Simulation summary

perovskite superlattice with SrTiO3 and SrZrO3 layered parallel to the (110) plane, 1 and 3 cation planes in turn, stress-free, space group P21, pseudocubic axes a ≤ b by PBEsol on r2SCAN+rVV10 geometries (remark: not checked against measurements) => avg. Zr Born effective charge (BEC, aa component) 6.13 e, average Z*_bb(Zr) 6.14 e, avg. Zr Born effective charge (BEC, cc component) 5.95 e, avg. O Born effective charge (BEC, aa component) -2.87 e, average Z*_bb(O) -2.87 e, avg. O Born effective charge (BEC, cc component) -2.74 e